| Formula | Symmetry | Case | Functional | Polycrystalline shear wave velocity [km/s] | Debye temperature from elastic wave velocities [K] | experimental value |
|---|---|---|---|---|---|---|
| half-Heusler PdTiGe | - | - | r2SCAN | 2.756 | 355.9 | - |
| BiLaRb<sub>2</sub>Se<sub>4</sub> | P2/m, No. 10 | at 1 gigapascals | r2SCAN | 1.999 | 207.7 | - |
| CoTaSi | F-43m, No. 216 | - | r2SCAN | 3.503 | 474.6 | - |
| Ga<sub>4</sub>Ru<sub>3</sub>Mn | P4/mmm, No. 123 | in the unit cell of MnFe<sub>3</sub>Ga<sub>4</sub> | PBEsol | 3.470 | 507.6 | - |
| Li<sub>2</sub>UO<sub>4</sub> (lithium uranate) | Cmmm, No. 65 | - | PBEsol | 2.096 | 298.2 | - |
| Au<sub>3</sub>Ba<sub>6</sub>Sb<sub>2</sub>As | C2/c, No. 15 | - | PBEsol | 1.648 | 171.8 | - |
| Ni3Pt4Cu | P4/mmm | - | PBEsol | 2.425 | 344.6 | - |
| Cs2KRbS6 | Cm | - | r2SCAN | 1.657 | 173.3 | - |
| Y<sub>3</sub>PS<sub>2</sub> | C2/c, No. 15 | - | MACE-MPA-0 (machine-learned potential) | 3.410 | 403.1 | - |
| Ga<sub>2</sub>MgSe<sub>3</sub>Te | C2, No. 5 | - | PET-OMat-S (machine-learned potential) | 2.008 | 218.3 | - |
| PdZrSi | P-62m, No. 189 | - | r2SCAN | 3.247 | 424.0 | - |
| Al<sub>4</sub>CoIr<sub>2</sub> | P4/mmm, No. 123 | - | r2SCAN | 2.870 | 393.4 | - |
| Al<sub>2</sub>InAs<sub>2</sub>Sb | Cm, No. 8 | in the unit cell of InAl<sub>2</sub>P<sub>2</sub>Sb | PBEsol | 2.498 | 286.9 | - |
| AlCuAu<sub>2</sub>Te<sub>4</sub> | P1, No. 1 | - | PET-OMat-S (machine-learned potential) | 1.263 | 138.1 | - |
| CdAuKS<sub>2</sub> | P2/c, No. 13 | - | PBEsol | 1.314 | 149.4 | - |
| NbMoCu2Al4 | C2 | - | MACE-MPA-0 (machine-learned potential) | 3.096 | 420.6 | - |
| NiCuSrP<sub>2</sub> | F222, No. 22 | ordered F222 structure | PET-OMat-S (machine-learned potential) | 3.230 | 422.6 | - |
| anatase (titania) | - | - | GFN1-xTB (tight binding) | 3.079 | 475.8 | TiO2 (rutile, P42/mnm): transverse speed of sound = 5.14 km/s (polycrystal, Hill average from single-crystal data), Debye temperature = 760 K |
| WMoPt2 | Cmmm | - | PBEsol | 2.957 | 397.8 | - |
| Al<sub>6</sub>CuRu<sub>2</sub> | C2/c, No. 15 | - | MACE-MPA-0 (machine-learned potential) | 2.661 | 348.3 | - |
| Sr<sub>4</sub>PBr<sub>5</sub> | C2/m, No. 12 | - | r2SCAN | 1.769 | 177.2 | - |
| ordered Cd<sub>0.5</sub>Hg<sub>0.5</sub>S<sub>0.5</sub>Se<sub>0.5</sub> | Ima2, No. 46 | - | LDA | 1.441 | 163.0 | - |
| Pb4SSe2Te | Imma | Imma order with 62% unlike pairs | GFN1-xTB (tight binding) | 2.326 | 259.1 | - |
| Nb<sub>2</sub>Na<sub>3</sub>S<sub>11</sub> | C2/c, No. 15 | - | PBEsol | 1.570 | 181.5 | - |